Simulation summary

DFT-r2SCAN run on tetragonal ordered Nb₀.₂₅Ta₀.₇₅ [P4₂/mmc, #131], at the lattice parameters of NbW₃ finished: mean nearest-neighbor separation = 2.617 angstrom, mean first-shell distance ⟨R⟩ for the Ta site = 2.929 angstrom
DFT-r2SCAN run on fcc Au, under biaxial strain of +3% in the (111) plane, other dimensions fixed finished: mean nearest-neighbor separation = 2.945 angstrom, shortest bond length from Au to its first coordination sphere = 2.945 angstrom, maximum first-shell bond length around gold = 3.003 angstrom
r²SCAN+D3(BJ) run on trigonal PtTi₂S₃Se₃ [P3m1, #156], at the lattice parameters of Sn₂PtS₃Se₃ finished: mean nearest-neighbor separation = 2.497 angstrom, average Ti-site bond length (6 nearest neighbors) = 2.542 angstrom
DFT-r2SCAN run on CaRh3Ga2 [P6/mmm], on the lattice of LaRh3Ga2 finished: mean nearest-neighbor separation = 2.630 angstrom, average Ca-site bond length (20 nearest neighbors) = 3.399 angstrom
DFT-r2SCAN run on monoclinic Mg₂V₂O₇ (magnesium vanadium oxide) [C2/m, #12], under biaxial strain of -1.5% in the (100) plane, other dimensions fixed finished: mean nearest-neighbor separation = 1.763 angstrom, shortest bond length from Mg to its first coordination sphere = 2.027 angstrom, maximum first-shell bond length around magnesium = 2.168 angstrom
DFT-r2SCAN run on orthorhombic Ta₃NbW₂Ag₂ intermetallic [Pmm2, #25], at the lattice parameters of Ta₃NbW₂Ru₂ finished: mean nearest-neighbor separation = 2.733 angstrom, average Ag-site bond length (8 nearest neighbors) = 2.828 angstrom
DFT-r2SCAN run on In3Al2PSb4 [R3m], +3% biaxial strain in the (0001) plane, other dimensions held finished: mean nearest-neighbor separation = 2.690 angstrom, shortest bond length from P to its first coordination sphere = 2.379 angstrom, maximum first-shell bond length around phosphorus = 2.738 angstrom
DFT-r2SCAN run on wurtzite ZnTe [P6₃mc, #186], [11̄00]–[112̄0] shear strain: +3.38% finished: mean nearest-neighbor separation = 2.636 angstrom, shortest bond length from Te to its first coordination sphere = 2.636 angstrom, maximum first-shell bond length around tellurium = 2.658 angstrom
DFT-r2SCAN run on cubic MgHfRuAu intermetallic [F4̄3m, #216], at the lattice parameters of MgHfRuRh finished: mean nearest-neighbor separation = 2.738 angstrom, average Au-site bond length (8 nearest neighbors) = 2.738 angstrom
DFT-r2SCAN run on hexagonal AuCuAl₂O₄ (gold copper aluminum oxide) [P6̄m2, #187], at the lattice parameters of AuCuGa₂O₄ finished: mean nearest-neighbor separation = 1.960 angstrom, average Al-site bond length (6 nearest neighbors) = 1.967 angstrom
DFT-r2SCAN run on TiSi3C4 [P3m1], +2.4% uniaxial strain along [1-100], other dimensions held finished: mean nearest-neighbor separation = 1.914 angstrom, shortest bond length from C to its first coordination sphere = 1.885 angstrom, maximum first-shell bond length around carbon = 2.082 angstrom
DFT-HSE06 run on tetragonal Mg₂Hg₂Se₃Te [P4̄m2, #115], under biaxial strain of +1.6% in the (100) plane, other dimensions fixed finished: mean nearest-neighbor separation = 2.671 angstrom, shortest bond length from Hg to its first coordination sphere = 2.713 angstrom, maximum first-shell bond length around mercury = 2.829 angstrom
HSE06+D3 run on monoclinic YClBr₂ [C2/m, #12], under biaxial strain of +2.25% in the (001) plane, other dimensions fixed finished: mean nearest-neighbor separation = 2.729 angstrom, shortest bond length from Y to its first coordination sphere = 2.651 angstrom, maximum first-shell bond length around yttrium = 2.810 angstrom
DFT-PBEsol run on tetragonal Zn₂YSnN (zinc yttrium tin nitride) [P4/mmm, #123], at the lattice parameters of Mg₂YSnN finished: mean nearest-neighbor separation = 2.410 angstrom, average Zn-site bond length (2 nearest neighbors) = 2.195 angstrom
DFT-r2SCAN run on tetragonal RhNi₃ intermetallic [I4/mmm, #139], at the lattice parameters of CoNi₃ finished: mean nearest-neighbor separation = 2.451 angstrom, average Rh-site bond length (12 nearest neighbors) = 2.462 angstrom
DFT-r2SCAN run on tetragonal SrRhGa intermetallic [P4/nmm, #129], under biaxial strain of +1.5% in the (001) plane, other dimensions fixed finished: mean nearest-neighbor separation = 2.739 angstrom, shortest bond length from Ga to its first coordination sphere = 2.526 angstrom, maximum first-shell bond length around gallium = 2.526 angstrom